Calculations on monoclinic CsHF (C2/m, no. 12) with DD-RSH-CAM yield a computed minimum direct band gap of 11.20 eV.
Calculations on trigonal CaRbSbBr<sub>6</sub> (P312, no. 149) with HLE17 yield a computed E<sub>gap</sub> of 3.56 eV.
With DFT (PBEsol), we obtain for orthorhombic TiTlCsCl<sub>5</sub>Br (Imm2, no. 44) (remark: doubtful) an orientationally averaged effective hole mass (harmonic average) of 1.202 m0.
With BEEF-vdW, we obtain for orthorhombic FeMnSi<sub>8</sub> (Cmmm, no. 65) an average volume per atom of 14.4 A^3/atom.
With r2SCAN meta-GGA, we obtain for trigonal B<sub>2</sub>Al<sub>4</sub>P<sub>5</sub>As (P3m1, no. 156) (+1.5% (0001) biaxial strain) (remark: without LO-TO splitting) a highest Γ-point phonon frequency of 712 cm-1.
With r2SCAN meta-GGA, we obtain for tetragonal InKF<sub>2</sub>Cl<sub>2</sub> (P4/mmm, no. 123) an orientationally averaged effective hole mass (harmonic average) of 0.861 m0 and a median photon energy of the optical transitions of 10.76 eV.
With r²SCAN+D3(BJ), we obtain for orthorhombic CuK<sub>2</sub>As (Cmcm, no. 63) an average volume per atom of 26.8 A^3/atom.
With PBEsol+DMFT, we obtain for cubic PtTi<sub>3</sub> (Pm-3n, no. 223) a long-time d-shell moment in the paramagnet (maximum over sites) of 0.209 Bohr magnetons, a max. instantaneous d moment of 1.642 Bohr magnetons and a m*/m<sub>band</sub> of 1.212.